Calculated properties

CdCu2Cs2Br6 [C2/m]; r2SCAN+rVV10; magnitude of CQ(Cu) 54.5 MHz; Cu NQR frequency ν_NQR (highest line) 27.2 MHz; electric field gradient (EFG) Vzz at cadmium nuclei 2.46 ×10²¹ V/m²; asymmetry parameter of the electric field gradient at Cd 0.16
AlNi5As2 [Immm]; r²SCAN; magnitude of CQ(As) 90.3 MHz; As NQR frequency ν_NQR (highest line) 45.7 MHz
BiCuHf [Pmma]; r2SCAN+rVV10; magnitude of CQ(Cu) 27.9 MHz; Cu NQR frequency ν_NQR (highest line) 16.1 MHz; electric field gradient (EFG) Vzz at bismuth nuclei 44.1 ×10²¹ V/m²; asymmetry parameter of the electric field gradient at Bi 0.78; magnitude of CQ(Bi) 450 MHz; Bi NQR frequency ν_NQR (highest line) 71.2 MHz
VNb6Ta2 [P-1]; r²SCAN; magnitude of CQ(V) 0.537 MHz; V NQR frequency ν_NQR (highest line) 0.114 MHz
Rb2N2Te [C2/c]; r2SCAN+rVV10; magnitude of CQ(N) 5.28 MHz; N NQR frequency ν_NQR (highest line) 3.96 MHz; electric field gradient (EFG) Vzz at tellurium nuclei 0.21 ×10²¹ V/m²; asymmetry parameter of the electric field gradient at Te 0.92
NbTiCP [P63mc]; r²SCAN; magnitude of CQ(Nb) 16.3 MHz; Nb NQR frequency ν_NQR (highest line) 2.72 MHz; electric field gradient (EFG) Vzz at carbon nuclei 0.32 ×10²¹ V/m²; asymmetry parameter of the electric field gradient at C 0.00; electric field gradient (EFG) Vzz at phosphorus nuclei -2.05 ×10²¹ V/m²; asymmetry parameter of the electric field gradient at P 0.00
Ni(NO3)2·2H2O [P21/c]; r2SCAN+U+rVV10; magnitude of CQ(N) 0.502 MHz; N NQR frequency ν_NQR (highest line) 0.460 MHz
RhScLa [P4/nmm]; r²SCAN; magnitude of CQ(Sc) 10.8 MHz; Sc NQR frequency ν_NQR (highest line) 2.32 MHz; electric field gradient (EFG) Vzz at rhodium nuclei 15.1 ×10²¹ V/m²; asymmetry parameter of the electric field gradient at Rh 0.00
Ga3La10Ge3 [P-62m]; r²SCAN; magnitude of CQ(Ge) 41.6 MHz; Ge NQR frequency ν_NQR (highest line) 6.93 MHz
Cu2Co15La2 [R-3m]; r²SCAN; magnitude of CQ(Cu) 13.5 MHz; Cu NQR frequency ν_NQR (highest line) 6.77 MHz
CaPtInGa [C2/m]; r²SCAN; magnitude of CQ(In) 145 MHz; In NQR frequency ν_NQR (highest line) 23.1 MHz; electric field gradient (EFG) Vzz at gallium nuclei 6.22 ×10²¹ V/m²; asymmetry parameter of the electric field gradient at Ga 0.33; magnitude of CQ(Ga) 25.7 MHz; Ga NQR frequency ν_NQR (highest line) 13.1 MHz
CdSbSe2Cl [C2/m]; r2SCAN+rVV10; magnitude of CQ(Cl) 15.0 MHz; Cl NQR frequency ν_NQR (highest line) 7.91 MHz
BiSc4AsTe2 [P2/m]; r²SCAN; magnitude of CQ(As) 5.81 MHz; As NQR frequency ν_NQR (highest line) 2.92 MHz
Ga2MnTe3S [P1]; r2SCAN+rVV10; magnitude of CQ(S) 16.4 MHz; S NQR frequency ν_NQR (highest line) 8.94 MHz
Sr2Pd4GaSi3 [P-4m2]; r²SCAN; magnitude of CQ(Ga) 10.9 MHz; Ga NQR frequency ν_NQR (highest line) 5.46 MHz
Cs3Cu3As2 [R-3m]; r2SCAN+rVV10; magnitude of CQ(As) 3.96 MHz; As NQR frequency ν_NQR (highest line) 1.98 MHz